DFT results

- Si substituting for Co at the coincidence interface of Si-terminated CoSi2(111) with Ru(0001), one antisite atom per 0.86 nm², matched at 7:13 surface cells, rotated by 5.2°, Ru strained by 2% and 2%: DFT-r2SCAN (remark: this method missed its lab check; an idealized interface, with no sites tried inside the Ru; the conductor would break within itself first) Rice–Wang change in W_sep per antisite atom for the antisite on the Ru-side fracture surface (negative if embrittling) -0.49 eV, change in the work of separation per area (antisite atom on the Ru fracture surface) -0.09 J/m²
- Si_Ni at the coincidence interface of Pnma NiSi(010) and WC-type TaN(0001) terminated by Ta, antisite coverage of 1 per 1.42 nm², lattice matching 5:19 (surface cells), θ = 7.4°, ε(TaN) = 3.5%, -3%: DFT-PBEsol (remark: the same calculation in r2SCAN missed its lab check; an idealized interface, with no sites tried inside the TaN; the conductor would break within itself first) Rice–Wang cohesion change ΔW_sep per antisite atom on the TaN fracture surface (negative means embrittling, positive means strengthening) -0.07 eV